When a Si atom (bonded to 1 O at 1.64 Å, 2 N at 1.76 to 1.77 Å and 1 C at 1.85 Å; 3.5 Å from the defect's centre; 0.8 Å into the 4H-SiC from the interface) at interstitial H (charge -1; 3.8 Å into the 4H-SiC from the interface) in a stack of SiO2/4H-SiC(11-20) structure after nitridation is calculated with DFT-HSE06 (remark: one small model of the interface), the ground-state Si partial charge from intrinsic atomic orbitals is 1.47 e.
We ran DFT-HSE06 on a Si atom (bonded to 4 O at 1.53 to 1.68 Å; 1.5 Å from the defect's centre; 4.0 Å into the amorphous SiO2 from the interface) at an O dangling bond (backed by one Si) (charge -1; 5.4 Å into the amorphous SiO2 from the interface) in a stack of SiO2/Si(001) interface at a compressive biaxial strain of 1.5% (remark: one small model of the interface) and found that its ground-state Si partial charge from intrinsic atomic orbitals is 1.72 e.